Task: estimate the r2SCAN result for Ca_Mg (next to 2 Au, 4 Mg and 6 Pt) in monoclinic Mg6Pt5Au (space group P2/m) (1/12 substitution).
Answer: substitutional energy 0.62 eV